{"formula": "CrGe2S3", "sg": "Immm", "xc": "PET-OMat-S (machine-learned potential)", "ΔH_f [eV atom⁻¹]": -0.25}
{"formula": "NbW3S5Se3", "sg": "Cm", "case": "sheet, 2 layers", "xc": "PBE", "remark": "doubtful", "E_vac − E_F [eV]": 5.46}
{"formula": "spinel CdGa2O4", "sg": "Fd-3m", "case": "neutral Cd vacancy, 28-atom cell", "xc": "PBEsol", "M_tot per cell [Bohr magnetons]": 2, "max. atomic spin moment m_s [Bohr magnetons]": 0.402}
{"formula": "1T-titanium(IV) selenide", "case": "P-for-Se substitution (P_{Se}), 5.56% P", "xc": "PBE+D3(BJ)", "density of states within about 0.4 eV of the Fermi energy [states/eV per atom]": 0.305}
{"formula": "TiO2", "case": "(001) film, about 9 Å thick, with S for the outermost O", "xc": "LDA", "CBM depth below vacuum [eV]": 5.79}
{"formula": "BSb", "case": "Si substituting for B in a sheet, 1 in 16", "xc": "HSE06", "VBM depth below vacuum [eV]": 5.08}
{"formula": "Ga2SeS", "sg": "P3m1", "case": "sheet, 2 layers", "xc": "r²SCAN+D3(BJ)", "remark": "doubtful", "CBM depth below vacuum [eV]": 3.64}
{"formula": "Cs3NbO8", "sg": "I-42m", "case": "neutral Cs vacancy defect (Vac_{Cs}) (12-fold site), 48-atom cell", "xc": "HSE06", "calculated largest eigenvalue gap in the neighborhood of the Fermi level [eV]": 4.096, "calculated energy gap between occupied and unoccupied states [eV]": 0.000, "M_tot per cell [Bohr magnetons]": 1, "max. atomic spin moment m_s [Bohr magnetons]": 0.096}
{"formula": "CsNbF6", "sg": "R-3", "case": "(11-20) surface, 12.0 Å film", "xc": "PBEsol", "VBM depth below vacuum [eV]": 9.46}
{"formula": "NbCo6Ge6", "sg": "P6/mmm", "xc": "PBEsol", "a-axis lattice constant [Å]": 4.954, "lattice constant c [Å]": 7.659, "mass density [g/cm3]": 8.999, "mean nearest-neighbour distance [Å]": 2.421, "shortest interatomic distance [Å]": 2.384}
{"formula": "Fe2CoNi", "sg": "P4/mmm", "xc": "LDA", "remark": "doubtful", "density of states within about 0.4 eV of the Fermi energy [states/eV per atom]": 1.231}
{"formula": "Ta3Nb2C5", "sg": "C2/m", "case": "neutral Ta vacancy defect (Vac_{Ta}) (site 2 of 2), 30-atom cell", "xc": "r2SCAN", "density of states within about 0.4 eV of the Fermi energy [states/eV per atom]": 0.256}
{"formula": "yttrium orthoniobate", "sg": "P2/c", "case": "Zr-for-Y substitution (Zr_{Y}), 1 in 4", "xc": "r2SCAN", "M_tot per cell [Bohr magnetons]": 1}
{"formula": "Ge3Si11", "sg": "Cm", "xc": "r2SCAN", "a-axis lattice constant [Å]": 27.73, "lattice parameter b [Å]": 3.879, "lattice constant c [Å]": 5.487}
{"formula": "hexagonal nickel monoantimonide", "case": "(10-10) surface plane, 10.2 Å film", "xc": "LDA", "E_vac − E_F [eV]": 4.60}
{"formula": "hcp Gd", "sg": "P63/mmc", "case": "(0001) surface, 5.8 Å film", "xc": "PBE", "mean nearest-neighbour distance [Å]": 3.412, "extent of the slab's atomic coordinates along the surface normal [Å]": 2.686, "shortest interatomic distance [Å]": 3.412}
{"formula": "NbV2MoO6", "sg": "R3", "case": "Zr-for-Nb substitution (Zr_{Nb}), 1 in 4", "xc": "r²SCAN+rVV10", "remark": "doubtful: the moment doesn't fit the electron count, so bands are partly filled on this k-mesh", "M_tot per cell [Bohr magnetons]": 13.27, "max. atomic spin moment m_s [Bohr magnetons]": 1.969}
{"formula": "BaMg14Ga", "sg": "Amm2", "xc": "PBEsol", "density of states within about 0.4 eV of the Fermi energy [states/eV per atom]": 0.453}
{"formula": "Ga6InAlN8", "sg": "P-42m", "case": "neutral N vacancy defect (Vac_{N}) (next to 1 Al and 3 Ga), 32-atom cell", "xc": "PBEsol", "avg. 1NN radial relaxation around the defect (+ outward, − inward) [Å]": -0.026, "maximum change in position of a host atom [Å]": 0.044}
{"formula": "cobalt distannide", "sg": "I4/mcm", "case": "Bi-for-Sn substitution (Bi_{Sn}), 1 in 16", "xc": "r2SCAN", "density of states within about 0.4 eV of the Fermi energy [states/eV per atom]": 0.513}
{"formula": "BST 50/50", "sg": "Imm2", "case": "vanadium-for-Ti substitution, 1 in 8", "xc": "PBE", "calculated largest eigenvalue gap in the neighborhood of the Fermi level [eV]": 1.624, "calculated energy gap between occupied and unoccupied states [eV]": 0.000, "experimental value": "Ba0.5Sr0.5TiO3 (alloy, Pm-3m): optical gap = 3.05 eV (film, spin-coated at 5500 rpm on Si(100), annealed 850 C, reflectance Tauc plot)"}
{"formula": "YGe2InTe5", "sg": "P3m1", "case": "neutral Ge vacancy defect (Vac_{Ge}) (site 1 of 2), 36-atom cell", "xc": "rev-vdW-DF2", "avg. 1NN radial relaxation around the defect (+ outward, − inward) [Å]": 0.024, "maximum change in position of a host atom [Å]": 0.293}
{"formula": "Ba3N", "sg": "P63/mcm", "case": "Sr-for-Ba substitution (Sr_{Ba}), 1 in 18", "xc": "BLYP", "ΔE_sub [eV]": -0.12}
{"formula": "Hf2CN", "sg": "P-3m1", "case": "neutral Hf vacancy defect (Vac_{Hf}), 36-atom cell, from the pure elements", "xc": "PET-OMat-S (machine-learned potential)", "formation enthalpy [eV]": 5.87}
{"formula": "TeSe", "sg": "P2", "case": "neutral Se on the Te site (Se_{Te}) (next to 1 Se and 1 Te), 24-atom cell, Se-rich", "xc": "LDA", "formation enthalpy [eV]": 0.03}
{"formula": "rocksalt aluminium nitride", "case": "neutral interstitial N (N_{i}), 32-atom cell", "xc": "PBE", "calculated largest eigenvalue gap in the neighborhood of the Fermi level [eV]": 3.516, "calculated energy gap between occupied and unoccupied states [eV]": 0.000, "experimental value": "undoped AlN (adamantine, P63mc): band gap = 6.2 eV (300 K)"}
{"formula": "ZnIn2Te2Se2", "sg": "Fmm2", "xc": "r2SCAN", "mean Te–neighbor distance (3 nearest neighbors) [Å]": 2.748}
{"formula": "Cs2Pd2PtSe4", "sg": "Fmmm", "xc": "PBEsol", "V/N [Å^3/atom]": 28.2}
{"formula": "barium dichloride", "case": "thin film exposing the (110) face, about 10 Å thick, with Pb for the outermost Ba", "xc": "SCAN", "CBM depth below vacuum [eV]": 3.29}
{"formula": "CdZn2In2O6", "sg": "R3m", "case": "Ga-for-Zn substitution (Ga_{Zn}) (site 1 of 2), 16.7% Ga", "xc": "PBE+D3(BJ)", "calculated energy gap between occupied and unoccupied states [eV]": 0.000}
{"formula": "NaTaN2", "sg": "R-3m", "case": "(11-20) surface plane, 9.3 Å film", "xc": "revTPSS", "remark": "doubtful: it includes the strain energy of another functional's geometry", "specific surface energy [J/m²]": 1.49}
{"formula": "SiC", "sg": "P-6m2", "xc": "PBEsol", "a-axis lattice constant [Å]": 3.068, "lattice constant c [Å]": 5.356, "mass density [g/cm3]": 3.050, "mean nearest-neighbour distance [Å]": 1.758, "mean Si–neighbor distance (3 nearest neighbors) [Å]": 1.897, "experimental value": "SiC (moissanite, P63mc): density = 3.22 g/cm³ (synthetic)"}